Calculated properties

C6H3N2Br5 in #1 (spin polarization neglected) was studied in r2SCAN+D4, where its calculated bandgap equals 2.33 eV. olivine-type Mg2SiS4 in Pnma was studied in DD-RSH-CAM, where its calculated bandgap equals 4.79 eV. Within HSEsol, Cs2Mg2Te3 in C2/m is found to have a calculated bandgap of 2.50 eV. Within HSE06, Li5PO in #12 is found to have a calculated bandgap of 2.24 eV.